Calculated properties

Compound & Case & Method & Remark & Result \\
\hline
zincblende BAs & Si$_{\mathrm{i}}$ diffusion, path: the lowest for long-range travel, charge 0 & GGA-PBEsol & a rival form or path lies close; not checked against measurements & migration volume (positive if pressure raises the barrier) -2.3 Å³; minimum ∂E$_m$/∂ε$_{biax}$ over orientations, (001) plane, tensile strain positive -28 meV/%; highest slope of migration energy vs. tensile biaxial strain in the (001) plane among hop orientations 146 meV/%; minimum strain derivative of the migration barrier over orientations, uniaxial stress along [110] (tensile strain positive) -80 meV/%; max. dE_m/dε over orientations (uniaxial stress ∥ [110], tensile ε > 0) 100 meV/% \\
Au & V$_{\mathrm{Au}}$-mediated Nb$_{\mathrm{Au}}$ diffusion, path: the lowest for long-range travel & RPBE & the same calculation in PBEsol missed its lab check & migration volume (positive if pressure raises the barrier) 4.0 Å³; minimum ∂E$_m$/∂ε$_{biax}$ over orientations, (111) plane, tensile strain positive -20 meV/%; highest slope of migration energy vs. tensile biaxial strain in the (111) plane among hop orientations -15 meV/%; minimum strain derivative of the migration barrier over orientations, uniaxial stress along [100] (tensile strain positive) -63 meV/%; max. dE_m/dε over orientations (uniaxial stress ∥ [100], tensile ε > 0) 28 meV/% \\